When BeZnSiGeAs4 (C2) is calculated with r2SCANh (remark: doubtful: it includes the strain energy of another functional's geometry), the energy of mixing from BeZnSi2As4 and BeZnGe2As4 in the C2 structure is 1.037 meV/atom.